Computed values

Calculations on CoAlO4H2 (R-3m) with r²SCAN+rVV10 yield a mass per unit volume of 4.18 g/cm3, an energy above the convex hull of competing phases of 19 meV per atom and an atomisation energy per atom of 5.00 eV atom⁻¹.

With r2SCAN, we obtain for Ba3TaVO8 (P-3) a mass per unit volume of 6.31 g/cm3, an energy above the convex hull of competing phases of 6 meV per atom and an atomisation energy per atom of 6.38 eV atom⁻¹.

Calculations on Cs2NiO3 (Cmcm) with r²SCAN+U yield a mass per unit volume of 4.64 g/cm3 and an energy above the convex hull of competing phases of 91 meV per atom.

Calculations on FeCo$_2$Ni (I$\bar{4}$, no. 82) with r2SCAN yield a mass per unit volume of 8.75 g/cm3, an energy above the convex hull of competing phases of 120 meV per atom, an atomisation energy per atom of 4.70 eV atom⁻¹ and a total DOS at the Fermi energy of 0.87 per eV per atom.

With r2SCAN, we obtain for EuH2B2O3 (P21) a mass per unit volume of 4.92 g/cm3, an energy above the convex hull of competing phases of 90 meV per atom and an atomisation energy per atom of 5.41 eV atom⁻¹.

Calculations on BiTi6S8 (P-6) with r2SCAN yield a mass per unit volume of 4.66 g/cm3, an energy above the convex hull of competing phases of 101 meV per atom, an atomisation energy per atom of 5.05 eV atom⁻¹ and a total DOS at the Fermi energy of 0.39 per eV per atom.

Calculations on FePtO$_3$(OH) (P2$_1$, no. 4) with r²SCAN+U yield a mass per unit volume of 7.99 g/cm3.

With r²SCAN+rVV10, we obtain for KAuSe$_2$ (P4/mbm, no. 127) a mass per unit volume of 6.09 g/cm3, an energy above the convex hull of competing phases of -54 meV per atom and an atomisation energy per atom of 3.22 eV atom⁻¹.